1. AlGaNP in Pmm2, +1% uniaxial strain along [100], other dimensions held: DFT-PBE total DOS at the Fermi energy 0.019 states/eV per atom, strain energy 1.067 meV per atom, uniaxial stress (tension positive) 2.302 GPa